Computed values

Formula  Symmetry  Theory  Remark  Conduction-band effective mass [m₀]
CuPN2  I-42d  PBEsol  -  0.42
KB3S5  P1  PBEsol  -  1.03
ScAuO2  R-3m  SCAN+rVV10  -  0.36
LiAg2SbS4  I-4  SOGGA11  -  0.47
Zn2GaBiO6  R3  LDA  -  0.16
Na3AlAsP  C2/m  PBEsol  -  0.16
Rb2BeO2  I4/mmm  HSEsol  -  0.44
AgCuGa2O4  P-6m2  r2SCAN-L  -  0.44
Ag3Al2GaS6  P31m  PBEsol  doubtful  0.37
CaHgF4  P4/mmm  LDA  -  0.47
InGa5P6  Pmm2  PBEsol  doubtful  0.19
Sc2ZnSiO6  R3  PBEsol  -  0.54
NaLi3Sr2O4  Cm  r2SCAN  -  0.46
ZrSi3C4  R3m  optB88-vdW  -  0.53
ZnCdGeSe4  I-4  r2SCAN  -  0.20
Ge3Se2Te  P21/m  r2SCAN  doubtful  0.11